Computed values

CoSi₂ in #225, cleavage along a (111) plane doped with B at Si sites, fluorite-type structure, 2.05 B per nm² (1 per 4 primitive surface cells), charge-neutral cell, cleaved between atomic planes 1.53 Å apart, Si-terminated on both sides by r2SCAN+rVV10 on r2SCAN geometries (remark: not checked against measurements) -> change in unrelaxed cleavage energy per B atom with respect to the pristine crystal 0.62 eV, rigid-block cohesive strength estimated at the separation of maximum traction in r2SCAN 32.2 GPa, peak traction change Δσ_max/σ_max,0 relative to the pure crystal (estimated at the r²SCAN peak opening) 1.3 %
Cu in #225, (100) cleavage through a layer of interstitial B, 3.92 B atoms/nm² (1 per 4 primitive surface cells), charge-neutral supercell, cleaved between atomic layers 1.79 Å apart by PBEsol on rescaled r2SCAN geometries (remark: not checked against measurements) -> change in unrelaxed cleavage energy per B atom with respect to the pristine crystal -0.60 eV, rigid-block cohesive strength estimated at the separation of maximum traction in r2SCAN 24.1 GPa, peak traction change Δσ_max/σ_max,0 relative to the pure crystal (estimated at the r²SCAN peak opening) -3.5 %